DFT results

| compound | symmetry | system | method | remark | formation energy [eV] |
|---|---|---|---|---|---|
| BaSr2Ti3O9 | P-3m1 | neutral Sr vacancy, 30-atom cell, from the pure elements | MS2 | doubtful: it includes the strain energy of another functional's geometry | 9.30 |
| anatase hafnia | - | neutral interstitial oxygen (O_i), Hf-rich case, periodic cell with 30 atoms | r²SCAN | - | 6.73 |
| ZnHg2Te3 | C2 | neutral lithium at an interstitial site (Li_i), 24-site supercell, all Δμ = 0 relative to the elemental phases | PBEsol | - | -0.60 |
| copper gallium sulfide | P4/mmm | neutral copper on the sulfur site (CuS) (next to 2 Cu and 4 Ga), 32-site supercell, all Δμ = 0 relative to the elemental phases | r²SCAN | - | 2.19 |
| TiSi2O6 | C2 | neutral oxygen vacancy (VO) (site 3 of 3), 36-site supercell, all Δμ = 0 relative to the elemental phases | RPBE | doubtful: it includes the strain energy of another functional's geometry | 5.21 |
| Sn3ZrHf2N8 | P1 | neutral zirconium on the tin site (ZrSn) (site 2 of 3), 28-site supercell, all Δμ = 0 relative to the elemental phases | r²SCAN | doubtful: it includes the strain energy of another functional's geometry | -4.22 |
| SnCdSb2 | R3m | neutral cadmium on the antimony site (CdSb) (next to 3 Cd and 1 Sn), 28-site supercell, all Δμ = 0 relative to the elemental phases | PBE | doubtful: it includes the strain energy of another functional's geometry | 0.65 |
| Al5GaP3As3 | P3m1 | neutral phosphorus on the arsenic site (PAs) (site 2 of 3), 48-site supercell, all Δμ = 0 relative to the elemental phases | r²SCAN | - | -0.16 |
| CoNiAl2 | P21 | neutral Ni-on-Co antisite, 32-atom cell, from the pure elements | r²SCAN | - | -0.64 |
| SnSiS4 | P-4m2 | neutral silicon on the sulfur site (SiS) (next to 2 Si), 24-site supercell, all Δμ = 0 relative to the elemental phases | PBE+D3(BJ) | - | 2.70 |
| GeBi3SbSe7 | P3m1 | neutral interstitial antimony (Sb_i), 36-site supercell, all Δμ = 0 relative to the elemental phases | LDA | doubtful: it includes the strain energy of another functional's geometry | 2.09 |
| MoVS2Te2 | P3m1 | neutral V vacancy, 24-atom cell, from the pure elements | LDA | doubtful: it includes the strain energy of another functional's geometry | 2.90 |
| wurtzite GaN | P63mc | neutral Ga vacancy, 36-atom cell, N-rich | LDA | doubtful: it includes the strain energy of another functional's geometry | 6.87 |
| GaInAs2 | P1 | neutral indium on the gallium site (InGa) (site 1 of 3), 24-site supercell, all Δμ = 0 relative to the elemental phases | PBE | doubtful | 0.22 |
| Ta2TiC3 | Immm | neutral H interstitial, 30-atom cell, from the pure elements | PET-OMAD-S (machine-learned potential) | - | 1.55 |
| BaGa4Se7 | Pc | neutral Li interstitial, 24-atom cell, from the pure elements | PBE | doubtful: it includes the strain energy of another functional's geometry | -0.61 |